First-principles data

At the r²SCAN+SOC level, Zr$_{3}$TaC$_{4}$ in Cmmm, #65 shows a formation energy of -1.0 eV per atom.

According to DD-r²SCANH, Al$_{3}$P$_{2}$As in Imm2, #44 has a computed band gap of 2.4 eV.

At the LAK level, copper indium ditelluride in R3m, #160 shows a density of states within about 0.2 eV of the Fermi level of 0.069 states/eV per atom.

According to rev-vdW-DF2, MgScPt in P21/m has a density of states within about 0.4 eV of the Fermi level of 0.600 states/eV per atom.

At the PBEsol+DMFT level, Ta3V2CN4 in P3m1 shows a largest lasting moment of a d shell in the paramagnet of 0.199 μB, a largest instantaneous moment of a d shell of 1.718 μB and a mass enhancement of the quasiparticles of 1.144.

At the DFT (PBEsol) level, CuCd$_{2}$GaO$_{4}$ in I$\bar{4}$2m, #121 shows a net magnetic moment of 0.0 μB per atom.

According to DFT (PBEsol), Cu2GaAlO4 in Pnnm has a mean electron effective mass of 0.56 electron masses.

At the hybrid DFT (HSE06) level, BaAsF in Cmcm, #63 (biaxially strained by -2% in the (001) plane) shows a lowest optical phonon at the zone centre (negative if imaginary) of 78.91 cm⁻¹.

At the DFT (PBEsol) level, PbSi$_{3}$CGe$_{3}$ in Pmm2, #25 (biaxially strained by +1.2% in the (100) plane) shows a volume of 21 Å³ per atom.

At the DFT (PBEsol) level, Pb$_{3}$Sn$_{2}$SeTe$_{4}$ in I4mm, #107 (at a pressure of 1.5 GPa) shows a lowest optical phonon at the zone centre (negative if imaginary) of 13.33 cm⁻¹.

According to hybrid DFT (HSE06), Rb$_{2}$NaAuO in P4/mmm, #123 has a density of 4.599 g/cm³, a mean distance to the nearest neighbour of 2.768 Å, a lattice constant a of 5.731 Å, a lattice constant c of 4.473 Å and a mean distance from the Rb site to its 2 nearest neighbours of 2.865 Å.

At the r²SCAN+SOC level, Nb$_{2}$CN in Pmma, #51 shows a formation energy of -1.0 eV per atom.

At the hybrid DFT (HSE06) level, Y$_{2}$HfN$_{3}$ in P$\bar{3}$m1, #164 shows a lowest optical phonon at the zone centre (negative if imaginary) of 109.8 cm⁻¹.

According to DFT (r2SCAN), Hf$_{2}$Ti$_{3}$ZrN$_{6}$ in P$\bar{3}$m1, #164 has a formation energy of -1.9 eV per atom.

At the DFT (PBEsol) level, MgSc$_{2}$GeN$_{4}$ in I$\bar{4}$2m, #121 (at the lattice parameters of MgSc$_{2}$SiN$_{4}$) shows a computed smallest direct gap of 3.044 eV.

At the HISS level, Pt$_{7}$Cu in Fm$\bar{3}$m, #225 shows a density of states within about 0.2 eV of the Fermi level of 0.660 states/eV per atom.

According to DFT (r2SCAN), YWN3 in P21/m has a volume of 16 Å³ per atom.

According to hybrid DFT (HSE06), LaYCoNiSe$_{6}$ in R3, #146 has a computed band gap of 0.0 eV.

According to DFT (r2SCAN), ordered Zr$_{0.5}$Ti$_{1.5}$BS in P3m1, #156 has a resistivity from phonons at 300 K (in the basal plane) of 20.88 μΩ cm, a resistivity from phonons at 300 K (along c) of 124.8 μΩ cm, an electron-phonon coupling constant λ of 0.369 and an electrons' mean free path at 300 K of 4.982 nm.

At the DFT (PBEsol) level, digallium pentatelluride in I4/m, #87 (ε_[100] = +0.75%, uniaxial) (remark: without LO-TO splitting) shows a highest zone-center phonon frequency of 231 cm⁻¹.

According to PET-OMat-S (machine-learned potential), In$_{6}$P$_{2}$AsSb$_{3}$ in P3m1, #156 has a shear modulus (Hill average) of 20.71 GPa, a Young's modulus (Hill average) of 53.44 GPa, an elastic constant C11 of 72.08 GPa, an elastic constant C12 of 28.16 GPa, an elastic constant C13 of 24.46 GPa and an elastic constant C33 of 83.59 GPa.

At the DFT (r2SCAN) level, Ti$_{2}$V$_{2}$Pt in I4/mmm, #139 shows a formation energy of -0.5 eV per atom.

At the DD-r²SCANH+SOC level, Rb$_{3}$TeF in Pm$\bar{3}$m, #221 (biaxially strained by +2% in the (001) plane) shows a computed band gap of 3.8 eV.

According to hybrid DFT (HSE06), Al$_{2}$BP$_{3}$ in P3m1, #156 has a computed band gap of 1.8 eV.

At the PET-OMAD-S (machine-learned potential) level, ordered Hg$_{0.25}$Zn$_{0.75}$S$_{0.5}$Se$_{0.5}$ in P3m1, #156 shows a formation energy of -0.6 eV per atom.

According to hybrid DFT (HSE06), In4Al3As2Sb5 in R3m (+1% uniaxial strain along [0001]) has a volume of 31 Å³ per atom.

According to DFT (PBEsol), W$_{2}$Pt$_{3}$ in I4/mmm, #139 has a lowest optical phonon at the zone centre (negative if imaginary) of 64.06 cm⁻¹.

According to r²SCAN+D4, ordered Mg$_{0.5}$Cd$_{0.5}$F$_{2}$ in I4$_{1}$md, #109 has a static dielectric constant of 7.

At the BLYP level, HgPdAu$_{6}$ in I4/mmm, #139 (remark: doubtful) shows a density of states within about 0.2 eV of the Fermi level of 0.334 states/eV per atom.

At the DFT (PBEsol) level, AlB$_{4}$N$_{4}$P in R3m, #160 (remark: without LO-TO splitting) shows a highest zone-center phonon frequency of 1120 cm⁻¹.

According to DFT (r2SCAN), SrTi$_{2}$Ir$_{3}$ in P4/mmm, #123 has a density of 12.15 g/cm³, a mean distance to the nearest neighbour of 2.685 Å, a lattice constant a of 3.091 Å, a lattice constant c of 10.87 Å and a mean distance from the Sr site to its 12 nearest neighbours of 3.206 Å.

According to PBEsol on HSE06 bands+SOC, AgAlS2 in R-3m (+1% biaxial strain in the (0001) plane) has an electron mobility at 300 K (mean over directions) of 228.6 cm²/(V s), an electron mobility at 300 K (in the strained plane, on average) of 227.4 cm²/(V s), an electron mobility at 300 K (normal to the strained plane) of 230.9 cm²/(V s), a hole mobility at 300 K (mean over directions) of 36.30 cm²/(V s), a hole mobility at 300 K (in the strained plane, on average) of 41.58 cm²/(V s) and a hole mobility at 300 K (normal to the strained plane) of 25.73 cm²/(V s).